Calculated properties

An In atom (bonded to 5 O at 2.04 to 2.40 Å) in amorphous In-Ga-Zn oxide (In:Ga:Zn = 2:1:2) (defect-free, quenched sample 4) was studied in r2SCAN (remark: such values missed their lab check, which had only other elements; a learned potential made the glass), where its nuclear quadrupole interaction constant C_Q(¹¹⁵In) equals 257 MHz and its η (EFG) equals 0.53.
Within PBEsol, a germanium-on-magnesium substitution (GeMg) in rock-salt MgO (q = +2) is found to have a direction-independent on-site spring constant k of germanium of 25.5 eV/Å².
Within RPBE//rev-vdW-DF2, CH3NC(CH3)NCH* on mixed Ru/Si-terminated RuSi(110) (CsCl structure) (remark: the same calculation in rev-vdW-DF2 missed its lab check) is found to have a formation energy w.r.t. CH4(g) + NH3(g) + H2(g) of 6.59 eV.
Within ωB97M-V//ωB97X-D3(BJ), gaseous TaI3 (name: tantalum triiodide) (remark: a ground state's spin is unsure) is found to have a multiplicity of the electronic ground state of 3.
Within ωB97M-V//ωB97X-D3(BJ), the dissociation of CHClI⁻ into CClI and H⁻ in the gas phase (remark: not checked against measurements) is found to have a dissociation energy at 0 K of 4.68 eV.
Pt(MeCp)(CH3)2 adsorbed on Pt(111) was studied in r²SCAN+rVV10//rev-vdW-DF2 (remark: the same calculation in rev-vdW-DF2 missed its lab check), where its formation energy referenced to solid Pt and gas-phase CH4 and H2 equals 6.41 eV.
As4Mo5 in I4/m, no. 87 (r2SCAN-relaxed structure) was studied in HSE06 + Boltzmann transport with a constant mean free path (remark: not checked against measurements), where its relative resistivity change in a transverse magnetic field (orbital effect, averaged over three axes, B times mean free path of 100 T nm) equals 1.2 %, its relative resistivity change in a transverse magnetic field (orbital effect, averaged over three axes, B times mean free path of 1000 T nm) equals 28 %, its orbital Δρ_∥/ρ_0 averaged over three axes at Bℓ = 100 T·nm equals 0.72 % and its orbital Δρ_∥/ρ_0 averaged over three axes at Bℓ = 1000 T·nm equals 21 %.
Within r²SCAN+rVV10, layered hexagonal Zn0.67Mg0.33O with Ge donors on 2.08% of the cation sublattice and compensating metal-site vacancies on 2.08% of it, flat layers imposed (zero external stress, random alloy modelled by one Zn30Mg16GeO48 SQS) (remark: not checked against measurements) is found to have an energy relative to the wurtzite phase of 22.1 meV per formula unit.
C in Fd-3m, no. 227 (under equibiaxial tensile strain in the (110) plane, relaxed along the normal) was studied in r2SCAN, where its C–C bond length (most elongated bond, biaxial strain ε = 10%) equals 1.710 Å, its C–C bond length (most elongated bond, biaxial strain ε = 12%) equals 1.750 Å, its C–C bond length (most elongated bond, biaxial strain ε = 14%) equals 1.792 Å, its C–C bond length (most elongated bond, biaxial strain ε = 16%) equals 1.839 Å, its C–C bond length (most elongated bond, biaxial strain ε = 18%) equals 1.888 Å and its C–C bond length (most elongated bond, biaxial strain ε = 20%) equals 1.954 Å.
Within r²SCAN + T-matrix and Boltzmann transport, a lanthanum-on-silicon substitution (LaSi) in 4H-CSi (4H polytype, quasicubic silicon site, -1 charge state, defect density 1 × 10²⁰ cm⁻³, without phonon-electron scattering, orientational average) (remark: this method missed its lab check on dopants that give free carriers; the defect's scattering is probably a little low) is found to have a loss of lattice thermal conductivity (LTC) at room temperature of 70 % and a 1/κ_defective − 1/κ_pristine at room temperature of 5.4 m K/kW.
A Si atom (bonded to 3 H) of intact adsorbed SiH2 on H–Si(100)(2×1) with one Si–H bond per dimer atom (areal coverage of 0.85 per square nanometer) was studied in HSE06 ΔSCF on r²SCAN+rVV10 geometries (remark: its lab check passed, but had no case like this; at best metastable, as a reacted form is lower), where its Si 2p3/2 XPS binding energy referred to the vacuum level of the surface before adsorption and calibrated to a single measured peak equals 104.25 eV and its XPS chemical shift of Si 2p3/2 from the substrate component equals 0.34 eV.
Within rev-vdW-DF2, RhCl(PF3)2* → Rh(PF3)2* + Cl* on Rh(211) (remark: this method missed its lab check; it probably has a faster way to split) is found to have a transition-state energy referenced to the vapour-phase reactant of -4.16 eV.
Within r2SCAN, B2 AuLu (r2SCAN-relaxed structure) is found to have a ρ₀ × λ, isotropic constant electron mean free path of 11.0 ×10⁻¹⁶ Ω m².
Within r²SCAN+rVV10//rev-vdW-DF2, MoO2I2 adsorbed on Mo(110) precovered with 23.2 B per nm² (1.12 nm² cell) (remark: the same calculation in rev-vdW-DF2 missed its lab check on clean surfaces; it may split as it lands; it binds differently on the clean surface) is found to have a shift in adsorption energy vs. the clean surface (positive if weaker) of 5.27 eV.
Within a collision-limit estimate on ωB97M-V//PBE0-D3(BJ), the gas-phase reaction B(OiPr)3 → B(OiPr)2 + OiPr (remark: not checked against measurements) is found to have a log10 k_∞ (s⁻¹), upper bound, 200 °C of -42.2, a log10 k_∞ (s⁻¹), upper bound, 300 °C of -31.1 and a log10 k_∞ (s⁻¹), upper bound, 400 °C of -23.3.
A native nitrogen interstitial (N_i) in beta-N4Si3 (spin-polarized, total moment 1 μB at charge state +2 and 0 μB at charge state +1) was studied in HSE06, where its trap level E_t − E_v (2+/+) equals 0.25 eV and its trap depth E_c − E_t (2+/+) equals 5.51 eV.